DFT results

[DFT (r2SCAN)] SnZr3O8 (space group #121) (remark: has imaginary modes): most negative phonon frequency = -38 cm⁻¹, max. phonon frequency = 749 cm⁻¹, highest Γ-point LO phonon wavenumber = 746 cm⁻¹
[DFT (r2SCAN)] InLuO3 (space group #62) (remark: has imaginary modes): most negative phonon frequency = -35 cm⁻¹, max. phonon frequency = 668 cm⁻¹, highest Γ-point LO phonon wavenumber = 668 cm⁻¹
[DFT (r2SCAN)] LiErO2 (space group I41/amd) (remark: has imaginary modes): most negative phonon frequency = -22 cm⁻¹, max. phonon frequency = 696 cm⁻¹, highest Γ-point LO phonon wavenumber = 692 cm⁻¹
[r2SCAN+U] NiLa2O3F2 (space group #66) (remark: has imaginary modes): most negative phonon frequency = -45 cm⁻¹, max. phonon frequency = 583 cm⁻¹
[r2SCAN+rVV10] InSnBF6 (space group #5) (remark: has imaginary modes): most negative phonon frequency = -31 cm⁻¹, max. phonon frequency = 1130 cm⁻¹, highest Γ-point LO phonon wavenumber = 1128 cm⁻¹
[r2SCAN+rVV10] Sn3PbTe4 (space group #65) (remark: has imaginary modes): most negative phonon frequency = -33 cm⁻¹
[DFT (r2SCAN)] AgLaCaS3 (space group #63) (remark: has imaginary modes): most negative phonon frequency = -29 cm⁻¹, max. phonon frequency = 302 cm⁻¹, highest Γ-point LO phonon wavenumber = 302 cm⁻¹
[DFT (r2SCAN)] AlCuOSe (space group #129) (remark: has imaginary modes): most negative phonon frequency = -138 cm⁻¹
[r2SCAN+U] double perovskite CrSr2SbO6 (space group #12) (remark: has imaginary modes): most negative phonon frequency = -20 cm⁻¹, max. phonon frequency = 796 cm⁻¹
[DFT (r2SCAN)] Bi3Ba4O10 (space group #139) (remark: has imaginary modes): most negative phonon frequency = -414 cm⁻¹
[DFT (r2SCAN)] cubic PbZrO3 (space group Pm-3m) (remark: has imaginary modes): most negative phonon frequency = -181 cm⁻¹, max. phonon frequency = 841 cm⁻¹, highest Γ-point LO phonon wavenumber = 690 cm⁻¹
[r2SCAN+U] CaNi2(PO4)2 (space group R-3) (remark: has imaginary modes): most negative phonon frequency = -51 cm⁻¹, max. phonon frequency = 1207 cm⁻¹, highest Γ-point LO phonon wavenumber = 1199 cm⁻¹